## the reaction Al(CH3)2ClI* → Al(CH3)ClI* + CH3* on Al/Sc-terminated Al3Sc(111)
rev-vdW-DF2 results
remark: this method puts whole depositions too far uphill
ΔrE for separately adsorbed species: -0.39 eV

## O at the asymmetric 35.4° grain boundary (1 -4 1)/(-11 -4 5) (Σ27) in bcc Mo, lowest-energy configuration from the search, coverage 6.33 nm⁻²
LAK + Landauer transport results
remark: the same calculation in r2SCAN missed its lab check on pure metals' clean boundaries; the solute changed the boundary's structure
change in specific resistance relative to the clean grain boundary: 0.299 fΩ m²
resistance–area product (RA): 1.30 fΩ m²
R̄ (incident from (1 -4 1) grain): 60.7 %
R̄ (incident from (-11 -4 5) grain): 60.0 %
Landauer G/A: 0.4659 ×10¹⁵ S/m²

## the aqueous cleavage of the Y-O bond of YF2(H2O)-OY(OH)2(H2O) (a cluster model of Y2O3) by H2O2 (keeping its O-O bond), 3 further explicit waters, etchant at 1 mol/L, a path on which the metal first binds the new group
LC-ωPBE-D3(BJ)/SMD//B3LYP-D4 results
remark: this method missed its lab check; the metal has fewer neighbors than in many solids, so may react far more easily than its film; the metal may hold too few waters; ωB97M-V's barriers on metals are below measured ones; forms with a further bridge, which can be much lower, were left out
largest free energy barrier at 25 °C measured from the reactants or any preceding minimum: 38.1 kJ mol⁻¹
log₁₀(k_TST/s⁻¹) per bond (25 °C, [etchant] = 1 M): 6.1

## beta-silicon nitride (P6_3/m, hexagonal), defect pair of hydrogen at an interstitial site and oxygen at an interstitial site, spin magnetic moments of 1 and 0 μB in charge states -2 and -3, respectively, metastable in charge state -2
r²SCAN + one-dimensional multiphonon theory with HSE06 coupling results
remark: one charge is never the lowest (negative U); the pair isn't bound at some charges; the carrier changes its orbital on the way; the repulsion is overstated; such values missed their lab check badly, and real capture can be far faster
direct multiphonon electron capture cross-section at room temperature, charge state -2: 4e-22 cm²

## the reaction RhCl(PF3)* → RhCl* + PF3* on Rh(111) precovered with 6.0 O per nm², 1.01 nm² cell
rev-vdW-DF2 results
remark: this method missed its lab check on clean surfaces' barriers; the barrier may be too high, as the path starts above the reactants' lowest state; the layer rearranges into a higher form than its reference, and a lower one may exist; the barrier may be too low, as DFT didn't follow the whole path
reaction barrier measured from the adsorbed reactant: 0.88 eV
Ea of the reverse step, with the products adsorbed apart as the reference: 1.36 eV
change in transition-state energy from the clean surface, with both energies relative to the gas: 1.32 eV

## diamond cubic Si (Fd-3m), vacancy of Si next to interstitial H, charge 0, spin 1/2, about Cs symmetry, nucleus: Si with 4 Si at 2.35 to 2.36 Å, 3.81 Å from the atom with the most spin, mean of 2 alike
r²SCAN on HSE06 geometries results
remark: the isotropic part lacks core polarization
²⁹Si isotropic hyperfine coupling constant: -32.1 MHz
²⁹Si anisotropic HFCC A_aniso (A∥ = A_iso + 2A_aniso): -4.87 MHz

## a-SiO2 (normal density, bond-switching model), one H2O molecule, at the limiting aperture of a single model cell, centered 2.47 Å from the closest atom of the undeformed glass, with a nearest contact of 1.75 Å from diffusant H to network O
transition-state theory on r²SCAN+rVV10 results
remark: not checked against measurements; the glass is a bond-switching model; may hold only below about 10^4 Pa; a lower path may be missing; uncertain by an order of magnitude or more; a real film may be far more permeable
log10 of that cell's dilute-gas permeability in mol/(m s Pa) at 25 °C: -14.7

## gaseous ZnMe(SiMe3)
PBE0-D3(BJ) results
electric dipole moment: 0.38 D
HOMO eigenvalue: -6.31 eV
calculated HOMO-LUMO energy gap: 5.72 eV
E_ZPVE: 383.7 kJ mol⁻¹
absolute entropy at 298 K (standard state): 436 J/(mol K)
strongest infrared absorption peak, harmonic wavenumber: 865 cm^-1